DFT results

We ran DFT (r2SCAN) on In₃AgBa₃ [C2/m] and found that its Fermi-level density of states is 0.98 per eV per atom.
When InPd₂Ba [R3̄m] is calculated with DFT (r2SCAN), the Fermi-level density of states is 0.50 per eV per atom.